Calculated properties

Formula  Symmetry  Case  Theory  Remark  Result
wurtzite AlN with 12.5% Sr and 12.5% Si on the cation sublattice  -  unstressed, disorder represented by a single Al36Sr6Si6N48 quasirandom cell  DFT-PBEsol  the same calculation in r2SCAN+rVV10 missed its lab check  k_t^2 4.4 %
bilayer HfSe2 with parallel AbC AbC stacking  -  anion positions in capital letters, lowest atomic plane first  rev-vdW-DF2  not checked against measurements  absolute VBM position (referenced to the vacuum above) -5.638 eV; CBM energy referenced to the top-surface vacuum level -5.220 eV
SiCl3F on Si-terminated CoSi2(111)  -  -  optB88-vdW//rev-vdW-DF2  the same calculation in rev-vdW-DF2 missed its lab check  chemisorption or physisorption energy (negative if bound) -0.50 eV; ΔE_form (ref. HF(g), SiH4(g), HCl(g), H2(g)) -4.26 eV
wurtzite AlN  -  Y_Al-Vac_Al complex, most favourable atomic arrangement for each defect charge  DFT-r2SCAN  not checked against measurements  ΔV_rel (q = -2, E_F = E_V) 13.6 Å^3; charge-state -2 relaxation volume, Fermi level pinned to the conduction band edge 0.1 Å^3; formation energy shift per percent of tensile biaxial (001) strain, q = -2, at E_F = E_V -601 meV/%; strain sensitivity of the defect formation energy under [100] uniaxial tensile stress, signed minimum over orientations (q = -2, Fermi level at VBM) -219 meV/%; max. dE_f/dε over orientations (uniaxial stress ∥ [100], tensile ε > 0, q = -2, E_F = E_VBM) -212 meV/%
trifluoroacetylacetone (enol) adsorbed on amorphous SiO2 with 4.1 OH per nm²  -  molecularly adsorbed at 0.69 per nm²  r²SCAN+rVV10  one small patch, and a learned potential made the glass; the surface is metastable, as it has a lower form  Bader charge on the adsorbate (net, positive for electron loss) 0.01 e; vacuum energy level shift on adsorption -0.18 eV
Ti(NMe2)4 adsorbed on bare Co(0001)  -  molecularly adsorbed at 0.68 per nm²  vdW-DF2  -  minimum N-Co distance between adsorbate N and surface Co 2.20 angstrom
the gas-phase reaction InH2(OEt) → InH2(OH) + C2H4  -  -  transition-state theory on r²SCAN-D4//PBE0-D3(BJ)  not checked against measurements  base-10 logarithm of the high-pressure limiting rate constant (in s⁻¹) at 200 °C -13.0; base-10 logarithm of the high-pressure limiting rate constant (in s⁻¹) at 300 °C -8.4; base-10 logarithm of the high-pressure limiting rate constant (in s⁻¹) at 400 °C -5.1
gas-phase protolysis Ru(C2H5)Cp(CO)2 + HCOOH → Ru(C2H5)(HCOO)(CO)2 + CpH  -  -  transition-state theory with Eckart tunneling on ωB97M-V//ωB97X-D3(BJ) (ωB97X-V for some structures)  this method missed its lab check on rates  log₁₀[k_∞(100 °C)/(cm³ molec⁻¹ s⁻¹)] -34.6; log₁₀[k_∞(200 °C)/(cm³ molec⁻¹ s⁻¹)] -30.5; log₁₀[k_∞(300 °C)/(cm³ molec⁻¹ s⁻¹)] -27.8; log₁₀[k_∞(400 °C)/(cm³ molec⁻¹ s⁻¹)] -25.9
BMe3 adsorbed on bare Ge(100), with buckled dimers (p(2×2))  -  coverage 0.78 per nm², intact  r²SCAN+rVV10  -  surface preparation energy (distortion to the adsorption geometry) 0.05 eV; deformation energy of the adsorbate 0.38 eV; adsorbate-surface interaction energy relative to the deformed fragments -0.91 eV; non-local van der Waals contribution to the adsorption energy -0.29 eV
isolated neutral Ar–Cr atom pair  -  lowest electronic state found, positive when Cr carries the partial positive charge  scalar-relativistic r²SCAN  -  electric dipole moment at an internuclear distance of 0.2 Å -3.69 D; electric dipole moment at an internuclear distance of 0.25 Å -3.70 D; electric dipole moment at an internuclear distance of 0.3 Å -4.01 D; electric dipole moment at an internuclear distance of 0.35 Å -3.12 D; electric dipole moment at an internuclear distance of 0.4 Å 1.14 D; electric dipole moment at an internuclear distance of 0.45 Å 3.21 D
SiGe (F-43m) with Bi on 3.7% of the Si sites (8.7×10²⁰ cm⁻³)  -  ordered alloy, periodic array of neutral dopants, at the undoped r2SCAN lattice, no spin-orbit coupling  HSE06 on r²SCAN geometries  not checked against measurements; the Fermi level is uncertain  Fermi level relative to the conduction band minimum 0.276 eV
the reaction SiH* → H* + Si* on Rh(111) precovered with 7.0 SiCl per nm²  -  1.01 nm² cell  rev-vdW-DF2  this method missed its lab check on clean surfaces' barriers; the barrier may be too high, as the path starts above the reactants' lowest state; the layer rearranges into a higher form than its reference, and a lower one may exist; the clean surface's value is doubtful  transition-state destabilization relative to the clean surface, both energies referenced to the gas (positive = less stable) 0.39 eV
amorphous indium gallium zinc oxide with an atomic ratio of In:Ga:Zn = 3:2:1  -  O atom (bonded to 1 In, 2 Ga and 1 Zn; 2.84 Å from the defect) at an O vacancy holding two H (charge +2; as one H on metal and a hydroxyl; the missing O was bonded to 2 In, 1 Ga and 1 Zn; nearest metals Ga at 1.9 Å, Zn at 2.4 Å, In at 2.7 Å, In at 3.0 Å and In at 3.7 Å)  HSE06 on r²SCAN geometries  such values missed their lab check; a learned potential made the glass  nuclear quadrupole coupling constant C_Q of ¹⁷O 1.21 MHz
gaseous CrF2  -  name: chromium difluoride  PBE0-D3(BJ)//ωB97X-D3(BJ)  not checked against measurements  IP_vert 10.09 eV; ionization energy (adiabatic) 9.75 eV; E(neutral) − E(anion) with both at the neutral equilibrium geometry 1.13 eV; adiabatic electron affinity EA_ad 1.65 eV; anion vertical detachment energy 2.02 eV
IrO2  P4_2/mnm  rutile-type structure, in tension along [100], other stresses relaxed  DFT-r2SCAN  run without spin, though a magnetic state lies lower at the highest stress  true axial stress σ_t under 30% tensile strain 53.9 GPa; true axial stress σ_t under 32.5% tensile strain 54.3 GPa; true axial stress σ_t under 35% tensile strain 53.6 GPa; true axial stress σ_t under 37.5% tensile strain 49.5 GPa
0.5 ML O(3-fold hollow)/Mo(110)-(2×1)  -  C atom (bonded to 3 H and C; C-C 1.53 Å) of intact adsorbed GaEt3, adsorbate coverage of 0.89 per nm²  r²SCAN ΔSCF on r²SCAN+rVV10 geometries  not checked against measurements; at best metastable, as a reacted form is lower  C 1s CLS (reference: C bonded to 3 H and C in gas-phase Et3Ga, work function φ of the adsorbate-free surface added) -1.25 eV; initial-state part of the C 1s shift (relative to C bonded to 3 H and C in gaseous GaEt3, after adding the adsorbate-free surface's work function) 0.35 eV; final-state (screening) part of the C 1s shift (relative to C bonded to 3 H and C in gaseous GaEt3, after adding the adsorbate-free surface's work function) -1.60 eV